DFT results

With r2SCAN, we obtain for Sc4AgAu2Ga [R-3m] a small-sphere absorption in water over the 400–700 nm range of 20 μm²/μm³ and a small-sphere absorption in water over the 700–1350 nm range of 12 μm²/μm³.

Calculations on orthorhombic Zr₆AgC₄ [Cmcm] with r2SCAN yield a small-sphere absorption in water over the 400–700 nm range of 15 μm²/μm³ and a small-sphere absorption in water over the 700–1350 nm range of 7.5 μm²/μm³.

Calculations on rhombohedral W₃Te₄ [R3̄] with r²SCAN+rVV10 yield a small-sphere absorption in water over the 400–700 nm range of 8.3 μm²/μm³ and a small-sphere absorption in water over the 700–1350 nm range of 5.8 μm²/μm³.

Calculations on orthorhombic ScHfNi₂Ga₄ [Amm2] with r2SCAN yield a small-sphere absorption in water over the 400–700 nm range of 14 μm²/μm³ and a small-sphere absorption in water over the 700–1350 nm range of 4.1 μm²/μm³.

With r2SCAN, we obtain for tetragonal IrPtAl₂ [P4/mmm] a small-sphere absorption in water over the 400–700 nm range of 22 μm²/μm³ and a small-sphere absorption in water over the 700–1350 nm range of 5.9 μm²/μm³.

Calculations on SrNiSn3 [Cmmm] with r2SCAN yield a small-sphere absorption in water over the 400–700 nm range of 16 μm²/μm³ and a small-sphere absorption in water over the 700–1350 nm range of 6.9 μm²/μm³.

Calculations on Co3RhAl4 [P4/mmm] with r2SCAN yield a small-sphere absorption in water over the 400–700 nm range of 19 μm²/μm³ and a small-sphere absorption in water over the 700–1350 nm range of 7.1 μm²/μm³.

With r2SCAN, we obtain for rhombohedral V₃Mn₃Si₂ [R32] a small-sphere absorption in water over the 400–700 nm range of 9.6 μm²/μm³ and a small-sphere absorption in water over the 700–1350 nm range of 3.6 μm²/μm³.

Calculations on orthorhombic Y₂CuSn₄ [Amm2] with r2SCAN yield a small-sphere absorption in water over the 400–700 nm range of 13 μm²/μm³ and a small-sphere absorption in water over the 700–1350 nm range of 4.6 μm²/μm³.

With r2SCAN, we obtain for Hf3Co2Rh [Cmmm] a small-sphere absorption in water over the 400–700 nm range of 12 μm²/μm³ and a small-sphere absorption in water over the 700–1350 nm range of 7.7 μm²/μm³.

With r2SCAN, we obtain for hexagonal YRh₃Zn₂ [P6/mmm] a small-sphere absorption in water over the 400–700 nm range of 20 μm²/μm³ and a small-sphere absorption in water over the 700–1350 nm range of 3.4 μm²/μm³.

Calculations on orthorhombic YNi₂Ga [Pmma] with r2SCAN yield a small-sphere absorption in water over the 400–700 nm range of 19 μm²/μm³ and a small-sphere absorption in water over the 700–1350 nm range of 4.6 μm²/μm³.

With r2SCAN, we obtain for tetragonal YMg₈Ni₄ [I4/mmm] a small-sphere absorption in water over the 400–700 nm range of 17 μm²/μm³ and a small-sphere absorption in water over the 700–1350 nm range of 5.2 μm²/μm³.

With r2SCAN, we obtain for orthorhombic TaWMo₂ [Immm] a small-sphere absorption in water over the 400–700 nm range of 10 μm²/μm³ and a small-sphere absorption in water over the 700–1350 nm range of 4.0 μm²/μm³.

Calculations on alpha-Ce [Fm3̄m] with r2SCAN yield a small-sphere absorption in water over the 400–700 nm range of 6.9 μm²/μm³ and a small-sphere absorption in water over the 700–1350 nm range of 2.3 μm²/μm³.

With r2SCAN, we obtain for orthorhombic La₂Ni₄In₅ [Fmmm] a small-sphere absorption in water over the 400–700 nm range of 17 μm²/μm³ and a small-sphere absorption in water over the 700–1350 nm range of 6.0 μm²/μm³.